Simulation summary

1. clean α-Al2O3(0001), surface Al atom (bonded to 3 O, and to C of the adsorbate; 0.2 Å above the adsorbate-free surface's top heavy atom) beside intact adsorbed GaEt3, 0.73 nm⁻² coverage: r2SCAN+rVV10 (remark: at best metastable, as a reacted form is lower) min. Al-O bond distance 1.69 Å, maximum Al–O bond length 1.72 Å, substrate–adsorbate bond distance d(Al–C) 2.35 Å